Simulation summary

Q: What does r2SCAN+rVV10 give for Gd(NO3)(OH)2 (space group P21)?
A: The ⟨V_Bader⟩(Gd) is 13.9 Å^3, the ⟨V_Bader⟩(N) is 5.2 Å^3, the ⟨V_Bader⟩(H) is 2.1 Å^3 and the ⟨V_Bader⟩(O) is 13.0 Å^3.